Task: estimate the r2SCAN meta-GGA result for an In atom (bonded to 5 O; 3.41 Å from the defect) at interstitial H (charge +1; as a hydroxyl; nearest metals In at 2.6 Å, In at 2.6 Å, In at 2.8 Å, Ga at 3.3 Å and In at 3.3 Å) in non-crystalline InGaZnO4 (remark: not checked against measurements; a learned potential made the glass; without the cell's charged background, about 0.2 eV higher per unit of positive charge; with the core hole its sign may differ).
Answer: initial-state In 1s binding-energy shift (relative to its element's mean in the defect-free film) 0.20 eV and initial-state In 1s binding-energy shift (relative to the same atom without the defect) 0.10 eV

Q: What does r2SCAN meta-GGA give for an In atom (neighbours O at 2.05, 2.14, 2.19, 2.22, 2.25 and 2.36 Å; nearest metal Zn at 3.01 Å; 2.95 Å from the defect) at interstitial H (charge +1; as a hydroxyl; nearest metals Zn at 2.4 Å, Zn at 2.6 Å, Zn at 2.9 Å, In at 2.9 Å and In at 3.4 Å) in amorphous oxide with a metal composition of In:Ga:Zn = 1:1:2 (remark: not checked against measurements; a learned potential made the glass; without the cell's charged background, about 0.2 eV higher per unit of positive charge; with the core hole its sign may differ)?
A: The initial-state In 1s binding-energy shift (relative to its element's mean in the defect-free film) is 0.22 eV and the initial-state In 1s binding-energy shift (relative to the same atom without the defect) is 0.47 eV.

Task: estimate the r2SCAN meta-GGA result for an In atom (bonded to 5 O; to 6 O without the defect; 2.53 Å from the defect) at an O vacancy holding one H (charge +1; as H on metal; the missing O was bonded to 4 In; nearest metals In at 2.1 Å, In at 2.1 Å, In at 2.4 Å, In at 2.5 Å and In at 3.6 Å) in indium zinc oxide (amorphous, 1 In per 1 Zn) (remark: not checked against measurements; a learned potential made the glass; without the cell's charged background, about 0.2 eV higher per unit of positive charge; with the core hole its sign may differ).
Answer: initial-state In 1s binding-energy shift (relative to its element's mean in the defect-free film) 0.03 eV and initial-state In 1s binding-energy shift (relative to the same atom without the defect) 0.29 eV

Task: estimate the r2SCAN meta-GGA result for an In atom (bonded to 6 O; 2.57 Å from the defect) at interstitial H (charge +1; as a hydroxyl; nearest metals Ga at 2.4 Å, In at 2.6 Å, In at 2.6 Å, In at 2.9 Å and Ga at 3.2 Å) in amorphous oxide with a metal composition of In:Ga:Zn = 4:1:1 (remark: not checked against measurements; a learned potential made the glass; without the cell's charged background, about 0.2 eV higher per unit of positive charge; with the core hole its sign may differ).
Answer: initial-state In 1s binding-energy shift (relative to its element's mean in the defect-free film) -0.05 eV and initial-state In 1s binding-energy shift (relative to the same atom without the defect) 0.11 eV

Task: estimate the r2SCAN meta-GGA result for an In atom (bonded to 6 O; 3.92 Å from the defect) at interstitial H (charge -1; as H on metal; nearest metals In at 1.8 Å, In at 2.7 Å, In at 2.7 Å, In at 3.1 Å and In at 3.1 Å) in amorphous oxide with a metal composition of In:Ga:Zn = 10:1:1 (remark: not checked against measurements; a learned potential made the glass; usually not the lowest form at this charge; without the cell's charged background, about 0.2 eV higher per unit of positive charge; with the core hole its sign may differ).
Answer: initial-state In 1s binding-energy shift (relative to its element's mean in the defect-free film) -0.07 eV and initial-state In 1s binding-energy shift (relative to the same atom without the defect) -0.02 eV

Task: estimate the r2SCAN meta-GGA result for an In atom (neighbours O at 2.02, 2.05, 2.09 and 2.13 Å; nearest metal In at 3.22 Å; 2.42 Å from the defect) at an O vacancy (charge +2; the missing O was bonded to 3 In; nearest metals In at 2.2 Å, In at 2.4 Å, In at 2.6 Å, In at 3.2 Å and Zn at 3.3 Å) in amorphous In-Zn oxide (In:Zn = 2:1) (remark: not checked against measurements; a learned potential made the glass; without the cell's charged background, about 0.2 eV higher per unit of positive charge; with the core hole its sign may differ).
Answer: initial-state In 1s binding-energy shift (relative to its element's mean in the defect-free film) 0.43 eV and initial-state In 1s binding-energy shift (relative to the same atom without the defect) 0.54 eV

Task: estimate the r2SCAN meta-GGA result for an In atom (bonded to 5 O; to 6 O without the defect; 3.38 Å from the defect) at interstitial H (charge +1; as a hydroxyl; nearest metals In at 2.4 Å, In at 2.6 Å, In at 2.8 Å, In at 2.9 Å and In at 3.4 Å) in amorphous oxide with a metal composition of In:Ga:Zn = 3:1:2 (remark: not checked against measurements; a learned potential made the glass; without the cell's charged background, about 0.2 eV higher per unit of positive charge; with the core hole its sign may differ).
Answer: initial-state In 1s binding-energy shift (relative to its element's mean in the defect-free film) 0.21 eV and initial-state In 1s binding-energy shift (relative to the same atom without the defect) 0.01 eV

Task: estimate the r2SCAN meta-GGA result for an In atom (bonded to 5 O; 2.98 Å from the defect) at interstitial H (charge +1; as a hydroxyl; nearest metals In at 2.6 Å, In at 2.6 Å, In at 2.7 Å, Ga at 2.8 Å and In at 3.0 Å) in amorphous In-Ga-Zn oxide (In:Ga:Zn = 4:2:3) (remark: not checked against measurements; a learned potential made the glass; without the cell's charged background, about 0.2 eV higher per unit of positive charge; with the core hole its sign may differ).
Answer: initial-state In 1s binding-energy shift (relative to its element's mean in the defect-free film) 0.05 eV and initial-state In 1s binding-energy shift (relative to the same atom without the defect) 0.16 eV

Q: What does r2SCAN meta-GGA give for an In atom (bonded to 5 O and 1 H; to 6 O without the defect; 1.99 Å from the defect) at an O vacancy holding two H (charge 0; as two H on metals; the missing O was bonded to 1 In and 3 Zn; nearest metals Zn at 1.9 Å, Zn at 2.1 Å, Zn at 2.2 Å, In at 2.3 Å and Zn at 3.0 Å) in indium zinc oxide (amorphous, 1 In per 3 Zn) (remark: not checked against measurements; a learned potential made the glass; with the core hole its sign may differ)?
A: The initial-state In 1s binding-energy shift (relative to its element's mean in the defect-free film) is -0.01 eV and the initial-state In 1s binding-energy shift (relative to the same atom without the defect) is 0.10 eV.

Q: What does r2SCAN meta-GGA give for an In atom (bonded to 6 O; 2.90 Å from the defect) at interstitial H (charge +1; as a hydroxyl; nearest metals Zn at 2.4 Å, In at 2.7 Å, In at 2.9 Å, In at 2.9 Å and In at 2.9 Å) in amorphous In-Ga-Zn oxide (In:Ga:Zn = 5:1:3) (remark: not checked against measurements; a learned potential made the glass; includes a lasting rearrangement of the glass; without the cell's charged background, about 0.2 eV higher per unit of positive charge; with the core hole its sign may differ)?
A: The initial-state In 1s binding-energy shift (relative to its element's mean in the defect-free film) is -0.31 eV and the initial-state In 1s binding-energy shift (relative to the same atom without the defect) is -0.08 eV.

Q: What does r2SCAN meta-GGA give for an In atom (bonded to 5 O; to 6 O without the defect; 3.22 Å from the defect) at interstitial H (charge -1; as H on metal; nearest metals In at 1.8 Å, In at 1.9 Å, Ga at 3.1 Å, In at 3.2 Å and In at 3.4 Å) in amorphous In-Ga oxide (In:Ga = 3:1) (remark: not checked against measurements; a learned potential made the glass; usually not the lowest form at this charge; includes a lasting rearrangement of the glass; without the cell's charged background, about 0.2 eV higher per unit of positive charge; with the core hole its sign may differ)?
A: The initial-state In 1s binding-energy shift (relative to its element's mean in the defect-free film) is 0.38 eV and the initial-state In 1s binding-energy shift (relative to the same atom without the defect) is 0.11 eV.

Q: What does r2SCAN meta-GGA give for an In atom (bonded to 5 O; to 6 O without the defect; 2.33 Å from the defect) at an O vacancy (charge +2; the missing O was bonded to 2 In and 2 Zn; nearest metals In at 2.2 Å, In at 2.3 Å, Zn at 2.4 Å, Zn at 2.8 Å and Zn at 3.0 Å) in amorphous oxide with a metal composition of In:Ga:Zn = 3:1:1 (remark: not checked against measurements; a learned potential made the glass; without the cell's charged background, about 0.2 eV higher per unit of positive charge; with the core hole its sign may differ)?
A: The initial-state In 1s binding-energy shift (relative to its element's mean in the defect-free film) is 0.34 eV and the initial-state In 1s binding-energy shift (relative to the same atom without the defect) is 0.35 eV.

Q: What does r2SCAN meta-GGA give for an In atom (bonded to 5 O; 3.37 Å from the defect) at an O vacancy (charge +2; the missing O was bonded to 3 In; nearest metals In at 2.1 Å, In at 2.5 Å, In at 3.3 Å, In at 3.4 Å and In at 3.5 Å) in amorphous In2O3 (remark: not checked against measurements; a learned potential made the glass; includes a lasting rearrangement of the glass; without the cell's charged background, about 0.2 eV higher per unit of positive charge; with the core hole its sign may differ)?
A: The initial-state In 1s binding-energy shift (relative to its element's mean in the defect-free film) is 0.09 eV and the initial-state In 1s binding-energy shift (relative to the same atom without the defect) is -0.01 eV.

Task: estimate the r2SCAN meta-GGA result for an In atom (bonded to 5 O; to 4 O without the defect; 3.89 Å from the defect) at interstitial H (charge -1; as H on metal; nearest metals Ga at 1.5 Å, Ga at 2.5 Å, In at 2.6 Å, In at 3.0 Å and In at 3.1 Å) in amorphous In-Ga-Zn oxide (In:Ga:Zn = 2:2:1) (remark: not checked against measurements; a learned potential made the glass; usually not the lowest form at this charge; includes a lasting rearrangement of the glass; without the cell's charged background, about 0.2 eV higher per unit of positive charge; with the core hole its sign may differ).
Answer: initial-state In 1s binding-energy shift (relative to its element's mean in the defect-free film) 0.45 eV and initial-state In 1s binding-energy shift (relative to the same atom without the defect) -0.09 eV

Task: estimate the r2SCAN meta-GGA result for an In atom (bonded to 5 O; 2.84 Å from the defect) at interstitial H (charge -1; as a hydroxyl; nearest metals Zn at 2.5 Å, In at 2.6 Å, In at 2.8 Å, In at 2.9 Å and In at 2.9 Å) in indium zinc oxide (amorphous, 5 In per 1 Zn) (remark: not checked against measurements; a learned potential made the glass; it may ionize in a larger cell; metals trap two of the electrons, and in HSE06 such forms are almost never as stable as charge +1; includes a lasting rearrangement of the glass; without the cell's charged background, about 0.2 eV higher per unit of positive charge; with the core hole its sign may differ).
Answer: initial-state In 1s binding-energy shift (relative to its element's mean in the defect-free film) 0.33 eV and initial-state In 1s binding-energy shift (relative to the same atom without the defect) 0.24 eV

Q: What does r2SCAN meta-GGA give for an In atom (bonded to 6 O; 3.86 Å from the defect) at an O vacancy holding one H (charge +1; as H on metal; the missing O was bonded to 3 In; nearest metals In at 2.1 Å, In at 2.1 Å, In at 2.6 Å, In at 3.3 Å and Zn at 3.5 Å) in amorphous oxide with a metal composition of In:Ga:Zn = 2:1:2 (remark: not checked against measurements; a learned potential made the glass; without the cell's charged background, about 0.2 eV higher per unit of positive charge; with the core hole its sign may differ)?
A: The initial-state In 1s binding-energy shift (relative to its element's mean in the defect-free film) is -0.01 eV and the initial-state In 1s binding-energy shift (relative to the same atom without the defect) is 0.17 eV.

Task: estimate the r2SCAN meta-GGA result for an In atom (bonded to 6 O; 3.14 Å from the defect) at interstitial H (charge -1; as H on metal; nearest metals Zn at 1.7 Å, Zn at 1.8 Å, In at 2.1 Å, In at 3.1 Å and In at 3.3 Å) in amorphous oxide with a metal composition of In:Ga:Zn = 2:1:1 (remark: not checked against measurements; a learned potential made the glass; usually not the lowest form at this charge; without the cell's charged background, about 0.2 eV higher per unit of positive charge; with the core hole its sign may differ).
Answer: initial-state In 1s binding-energy shift (relative to its element's mean in the defect-free film) -0.16 eV and initial-state In 1s binding-energy shift (relative to the same atom without the defect) 0.14 eV

Task: estimate the r2SCAN meta-GGA result for an In atom (bonded to 5 O; 2.65 Å from the defect) at an O vacancy holding two H (charge 0; as two H on metals; the missing O was bonded to 1 In and 2 Ga; nearest metals Ga at 1.9 Å, Ga at 2.0 Å, In at 2.2 Å, In at 3.5 Å and Ga at 3.7 Å) in indium gallium oxide (amorphous, 1 In per 1 Ga) (remark: not checked against measurements; a learned potential made the glass; with the core hole its sign may differ).
Answer: initial-state In 1s binding-energy shift (relative to its element's mean in the defect-free film) 0.43 eV and initial-state In 1s binding-energy shift (relative to the same atom without the defect) 0.00 eV

Q: What does r2SCAN meta-GGA give for an In atom (bonded to 5 O and 1 H; to 6 O without the defect; 2.01 Å from the defect) at an O vacancy holding two H (charge 0; as two H on metals; the missing O was bonded to 1 In and 3 Ga; nearest metals Ga at 2.1 Å, Ga at 2.1 Å, In at 2.3 Å, Ga at 2.8 Å and In at 3.5 Å) in indium gallium oxide (amorphous, 1 In per 5 Ga) (remark: not checked against measurements; a learned potential made the glass; with the core hole its sign may differ)?
A: The initial-state In 1s binding-energy shift (relative to its element's mean in the defect-free film) is 0.11 eV and the initial-state In 1s binding-energy shift (relative to the same atom without the defect) is -0.09 eV.

Task: estimate the r2SCAN meta-GGA result for an In atom (bonded to 6 O; 2.78 Å from the defect) at interstitial H (charge +1; as a hydroxyl; nearest metals In at 2.6 Å, Ga at 2.6 Å, In at 2.8 Å, In at 3.1 Å and In at 3.1 Å) in amorphous oxide with a metal composition of In:Ga:Zn = 3:2:1 (remark: not checked against measurements; a learned potential made the glass; includes a lasting rearrangement of the glass; without the cell's charged background, about 0.2 eV higher per unit of positive charge; with the core hole its sign may differ).
Answer: initial-state In 1s binding-energy shift (relative to its element's mean in the defect-free film) -0.05 eV and initial-state In 1s binding-energy shift (relative to the same atom without the defect) -0.20 eV

Task: estimate the r2SCAN meta-GGA result for an In atom (bonded to 6 O; 3.45 Å from the defect) at an O vacancy holding two H (charge 0; as two H on metals; the missing O was bonded to 3 In; nearest metals In at 2.1 Å, In at 2.1 Å, In at 2.1 Å, Ga at 3.2 Å and Zn at 3.7 Å) in amorphous oxide with a metal composition of In:Ga:Zn = 1:2:1 (remark: not checked against measurements; a learned potential made the glass; with the core hole its sign may differ).
Answer: initial-state In 1s binding-energy shift (relative to its element's mean in the defect-free film) -0.11 eV and initial-state In 1s binding-energy shift (relative to the same atom without the defect) 0.20 eV

Q: What does r2SCAN meta-GGA give for an In atom (bonded to 4 O; to 5 O without the defect; 3.93 Å from the defect) at an O vacancy holding one H (charge -1; as H on metal; the missing O was bonded to 1 In and 2 Ga; nearest metals Ga at 1.7 Å, In at 1.8 Å, Ga at 2.3 Å, Ga at 3.2 Å and Ga at 3.3 Å) in amorphous oxide with a metal composition of In:Ga:Zn = 1:4:1 (remark: not checked against measurements; a learned potential made the glass; metals trap two of the electrons, and in HSE06 such forms are almost never as stable as charge +1; without the cell's charged background, about 0.2 eV higher per unit of positive charge; with the core hole its sign may differ)?
A: The initial-state In 1s binding-energy shift (relative to its element's mean in the defect-free film) is 0.18 eV and the initial-state In 1s binding-energy shift (relative to the same atom without the defect) is 0.06 eV.

Q: What does r2SCAN meta-GGA give for an In atom (bonded to 5 O; 2.11 Å from the defect) at an O vacancy (charge +2; the missing O was bonded to 3 In and 1 Ga; nearest metals In at 2.1 Å, Ga at 2.1 Å, In at 2.4 Å, In at 2.7 Å and Ga at 3.1 Å) in indium gallium oxide (amorphous, 2 In per 1 Ga) (remark: not checked against measurements; a learned potential made the glass; without the cell's charged background, about 0.2 eV higher per unit of positive charge; with the core hole its sign may differ)?
A: The initial-state In 1s binding-energy shift (relative to its element's mean in the defect-free film) is 0.66 eV and the initial-state In 1s binding-energy shift (relative to the same atom without the defect) is 0.33 eV.

Task: estimate the r2SCAN meta-GGA result for an In atom (bonded to 5 O and 1 H; to 5 O without the defect; 1.91 Å from the defect) at interstitial H (charge -1; as H on metal; nearest metals Zn at 1.7 Å, In at 1.9 Å, Zn at 2.8 Å, Zn at 2.9 Å and Zn at 3.2 Å) in amorphous oxide with a metal composition of In:Ga:Zn = 1:3:6 (remark: not checked against measurements; a learned potential made the glass; usually not the lowest form at this charge; without the cell's charged background, about 0.2 eV higher per unit of positive charge; with the core hole its sign may differ).
Answer: initial-state In 1s binding-energy shift (relative to its element's mean in the defect-free film) -0.26 eV and initial-state In 1s binding-energy shift (relative to the same atom without the defect) -0.24 eV

Task: estimate the r2SCAN meta-GGA result for an In atom (bonded to 5 O; to 6 O without the defect; 2.42 Å from the defect) at an O vacancy (charge 0; the missing O was bonded to 1 In, 1 Ga and 1 Zn; nearest metals Ga at 1.4 Å, Zn at 1.6 Å, In at 2.4 Å, Ga at 3.1 Å and In at 3.4 Å) in amorphous In-Ga-Zn oxide (In:Ga:Zn = 1:3:2) (remark: not checked against measurements; a learned potential made the glass; with the core hole its sign may differ).
Answer: initial-state In 1s binding-energy shift (relative to its element's mean in the defect-free film) 0.24 eV and initial-state In 1s binding-energy shift (relative to the same atom without the defect) 0.40 eV

Q: What does r2SCAN meta-GGA give for an In atom (bonded to 6 O; 2.56 Å from the defect) at interstitial H (charge +1; as a hydroxyl; nearest metals In at 2.3 Å, Zn at 2.5 Å, In at 2.6 Å, Zn at 3.0 Å and In at 3.1 Å) in amorphous In-Ga-Zn oxide (In:Ga:Zn = 2:1:3) (remark: not checked against measurements; a learned potential made the glass; without the cell's charged background, about 0.2 eV higher per unit of positive charge; with the core hole its sign may differ)?
A: The initial-state In 1s binding-energy shift (relative to its element's mean in the defect-free film) is -0.73 eV and the initial-state In 1s binding-energy shift (relative to the same atom without the defect) is -0.05 eV.